## 3C-CSi (F-43m), gallium-on-carbon substitution, charge state +2, 3 unpaired electrons
GGA-PBEsol results
remark: its small supercell probably lowers the symmetry; from a small supercell, whose images affect the defect strongly
Ga self-force constant (same in all directions): 14.8 eV/Å²

## gas-phase reaction BHI2 → BI + HI
r²SCAN+rVV10//PBE0-D3(BJ) results
remark: not checked against measurements
enthalpy of reaction at 298 K: 355.5 kJ mol⁻¹

## gaseous SnH3(CF3), name: trihydrido(trifluoromethyl)tin
ωB97M-V//ωB97X-D3(BJ) results
share of the attached electron's orbital in the relaxed anion not accounted for by the isolated atoms' occupied shells: 6 %
r_rms (added-electron orbital, anion at its optimized geometry): 2.1 angstrom

## H-terminated Si(001)-(2×1) with nonrebonded SB steps, reaction GeH4(g) + H* → GeH3* + H2(g) (exchange with a surface group; the molecule's Ge atom gives one of its own H atoms to the leaving group, and takes the surface's) at a surface Si atom at a step's edge, cell cross-section 4.73 nm² parallel to the surface
ωB97M-V//r²SCAN+rVV10 results
remark: not checked against measurements; the saddle covers only part of the step
activation energy with respect to the adsorbed reactant: 2.25 eV
apparent barrier referenced to separated reactants: 1.98 eV
Eb,rev referenced to the adsorbed products: 2.15 eV
overall energy barrier including desorption (largest rise from any state to a later one): 2.25 eV

## one Hf adatom on a free-standing one-layer h-BN sheet with a single B vacancy whose 3 rim atoms are O in place of the host atoms
RPBE on r²SCAN+rVV10 geometries results
remark: the same calculation in r2SCAN+rVV10 missed its lab check
binding strength at the deepest site, measured from the isolated atom (positive if bound): 1.45 eV
transition-state energy for penetration relative to the free atom: 0.81 eV
lowest-energy-site energy with respect to an adatom on the pristine monolayer: -1.32 eV
energy relative to an adatom on the pristine sheet at the transition state for passing through: 0.93 eV

## melt-quenched amorphous InGaZnO4 (quench rate 270 K/ps), O atom (of a hydroxyl; neighbours Ga at 1.93 Å (which has 4 O), Ga at 2.05 Å (5 O), In at 2.57 Å (5 O); H at 0.982 Å; 0.98 Å from the defect) at interstitial H (charge +1; as a hydroxyl; nearest metals Ga at 2.3 Å, Ga at 2.5 Å, In at 3.2 Å, Ga at 3.4 Å and In at 3.5 Å)
HSE06 on r²SCAN geometries results
remark: such values missed their lab check; a learned potential made the glass; includes a lasting rearrangement of the glass; the sign means little, as η is near 1
electric quadrupole coupling constant C_Q of the O-17 nucleus: 5.64 MHz
electric field gradient asymmetry parameter: 0.89

## solid Ir(C13H19)(cod) (C13H19 has SMILES C=C(C)[CH-]C1=CCC2CC1C2(C)C), molecular crystal, space group P21, 4 formula units per primitive cell
r²SCAN+rVV10//rev-vdW-DF2 results
remark: the same calculation in rev-vdW-DF2 missed its lab check on differences between like compounds
energy of sublimation in the static-lattice approximation: 129.5 kJ mol⁻¹
sublimation enthalpy at 298 K from the static energy with a −2RT correction: 124.5 kJ mol⁻¹

## RuAl(110) (clean surface), surface Ru atom (bonded to 6 Al and 4 Ru, and to Cl of the adsorbate; 0.1 Å above the adsorbate-free surface's top heavy atom; one of 3 alike) beside reacted TaCl5 (split into Cl4Ta (on Al and Ru) and Cl (on Al and Ru)), surface coverage 1.00 nm⁻²
r²SCAN on r²SCAN+rVV10 geometries results
remark: other products may be lower
ground-state QTAIM charge of Ru: -1.44 e
atoms-in-molecules (AIM) charge on Ru with the core vacancy present and its charge counted: -1.32 e
full span of initial-state Ru 3d5/2 XPS shifts within the set of like atoms (highest − lowest): 0.20 eV

## CaGe2Rh2 (I4/mmm)
RPBE + Boltzmann transport results
remark: the same calculation in r2SCAN missed its lab check
phonon-limited electrical resistivity along a at 673 K: 44.8 μΩ-cm
electron-phonon resistivity at 673 K along [001]: 24.7 μΩ-cm
ρph,avg at 673 K (average over directions): 35.2 μΩ-cm

## Pt (Fm-3m), carbon at an interstitial site, P_CH4 = P_H2 = 1 bar, solid solution only, compounds not considered
r²SCAN+rVV10 on rescaled r²SCAN geometries results
remark: the same calculation in r2SCAN missed its lab check on heats of solution; run without spin, though r2SCAN would give the crystal moments
base-10 logarithm of the solid solubility of carbon at 100 °C in atoms per matrix atom: -28.9
base-10 logarithm of the solid solubility of carbon at 400 °C in atoms per matrix atom: -13.6
base-10 logarithm of the solid solubility of carbon at 800 °C in atoms per matrix atom: -6.3

## gaseous IrS3⁻, triplet, anion of: iridium trisulfide
ωB97X-D3(BJ) results
harmonic frequency 1 of 6 (lowest to highest): 117 1/cm
harmonic frequency 2 of 6 (lowest to highest): 159 1/cm
harmonic frequency 3 of 6 (lowest to highest): 160 1/cm
harmonic frequency 4 of 6 (lowest to highest): 517 1/cm
harmonic frequency 5 of 6 (lowest to highest): 517 1/cm
harmonic frequency 6 of 6 (lowest to highest): 529 1/cm

## reaction H2* + O* → OH* + H* on Si-terminated hexagonal MoSi2(10-11)
rev-vdW-DF2 results
remark: not checked against measurements
surface reaction energy ΔE, each adsorbate in its own cell: -0.52 eV

## sapphire (Al2O3), carbon at an interstitial site, charge +3, spin 1/2, about C1 symmetry, nucleus: O with 1 C at 1.36 Å and 3 Al at 1.91 to 2.17 Å, 1.36 Å from the atom with the most spin
HSE results
remark: a lower, rearranged state exists
oxygen-17 hyperfine interaction tensor eigenvalue closest to zero: -18.6 MHz
oxygen-17 hyperfine interaction tensor eigenvalue with the middle absolute value: -20.3 MHz
¹⁷O HFC principal value Aii (greatest in magnitude): -65.6 MHz
core-polarization contribution to the ¹⁷O isotropic hyperfine coupling constant: 10.1 MHz

## hydroxylated wurtzite ZnO(0001), with 5.6 bridging OH per nm², after adsorbing 3.7 HCl per nm², 1.08 nm² cell
r²SCAN+rVV10 results
remark: a rebuilt layer, which a real surface needn't reach; the polar slab has an unscreened field
mean net atomic charge (Bader) of added Cl with 1 Zn neighbors: -0.68 e
d(Cl-Zn), mean for added Cl bonded to 1 Zn: 2.272 angstrom

## Pt(CH3C(O)CHC(CH2)O)(acac) adsorbed on Si-terminated PtSi(011) (axes b < a < c), acac: acetylacetonate
rev-vdW-DF2 results
sum of net atomic Bader charges over the adsorbate: -2.47 e
ΔΦ (after minus before adsorption) at one adsorbate per 1.58 nm²: -1.04 eV
top harmonic vibrational frequency of the adsorbed species: 3091 1/cm

## C in place of one Ni atom in the top plane of the ferromagnetic Ni(100) surface, C relaxes off the site
rev-vdW-DF2 results
height h of C above the top atoms of the bare surface: 0.21 angstrom
off-site displacement of C: 1.82 angstrom
C–Ni nearest-neighbour distance: 1.79 angstrom
AIM atomic charge q_C: -0.57 e
change in the slab's magnetic moment: -2.8 μB
largest shift in a host atom's position: 0.16 angstrom

## aluminum and niobium co-doped Hf0.5Zr0.5O2, monoclinic P21/c polymorph, 12.5% and 12.5% of cation sites respectively, σ = 0, single SQS configuration, Hf12Zr12Al4Nb4O64
HSE results
remark: not checked against measurements
pseudocubic short-axis length: 5.068 angstrom
intermediate pseudocubic lattice parameter: 5.079 angstrom
length of the longest pseudocubic cell edge: 5.309 angstrom

## Na2Ca2Ta3O10 (I4/mmm), r2SCAN structure
r²SCAN + SOC results
G/A (ballistic) across (001): 0.00221 ×10¹⁵ S/m²
G/A (ballistic) across (100): 0.190 ×10¹⁵ S/m²
G/A (ballistic) across (110): 0.195 ×10¹⁵ S/m²
G/A (ballistic) across (101): 0.189 ×10¹⁵ S/m²
G/A (ballistic) across (111): 0.194 ×10¹⁵ S/m²

## gaseous Y(OMe)3⁻, doublet, anion of: trimethoxoyttrium
ωB97X-D3(BJ) results
Hirshfeld partial charge on yttrium: 0.26 e
partial charge on each coordinated methoxy group in the Hirshfeld scheme: -0.42 e
Hirshfeld ρs(Y): 0.93
Hirshfeld α − β electron population on each methoxo ligand: 0.02

## the reaction Si3H8* → SiH3SiH2SiH2* + H* on Ni/Si-terminated NiSi(111)
harmonic transition-state theory on RPBE//rev-vdW-DF2 results
common logarithm of the rate constant of the back reaction in s⁻¹ per site, at 300 °C and unit coverages: 2.7
base-10 logarithm of the reactive sticking coefficient at 300 °C: -8.1

## normal Si-O bond near the interface of a-HfO2 on a-SiO2, 1.3 Å into the amorphous SiO2 from interface 1, total charge 0, reaction: Si-O + H2 → Si-H + H-O
HISS results
remark: one path at one site in one model; the products have a lower arrangement; not checked against measurements
final-state energy relative to the isolated neutral site and gas-phase H2: 3.15 eV

## solid Mo(C8H10)(CO)3 (C8H10 has SMILES Cc1cccc(C)c1), molecular crystal, SG P21/m, 2 f.u./primitive cell, hypothetical packing modeled on the Cr analog
rev-vdW-DF2 results
remark: this method missed its lab check on differences between like compounds; probably too high, as the crystal has no thermal expansion or disorder
solid-to-vapor entropy change at 1 bar and 298 K: 209 J/(mol K)

## β-phase Ga2O3 (C2/m) at a doping level of 1.6×10²¹ cm⁻³ (W substituting for 4.17% of the Ga atoms), uncharged dopants in a regular array, each next to 6 oxygen atoms, r2SCAN lattice as before doping, mirror-only site symmetry, SOC ignored
LAK on r²SCAN geometries results
remark: not checked against measurements; dopant states pin the Fermi level, so the carrier count is an estimate
total magnetic moment per dopant: 2.92 μ_B
atom-resolved magnetic moment M(W): 2.26 μ_B
moment carried by the atoms neighbouring tungsten: 0.12 μ_B

## CuAl2 (I4/mcm), free-standing 0.57 nm thick (110) film, 5 atomic layers, both faces Al-terminated and cut 1.35 Å above the next Al layer, with 4.9 Cl atoms/nm² adsorbed in an ordered layer on the top face
r²SCAN results
remark: not checked against measurements
E_ads per Cl atom (vs. ½ Cl2, negative = exothermic, ZPE excluded): -2.59 eV